Calculated properties

Within VASP (PBEsol, Makov-Payne), Al-adjacent fourfold vacancy in the HfO2 lattice at a Δμ(O) of −2 eV is found to have a depth of the first electron of 1.10 eV, a relaxation energy of the first electron of 1.21 eV and a correlation energy U of 0.179 eV.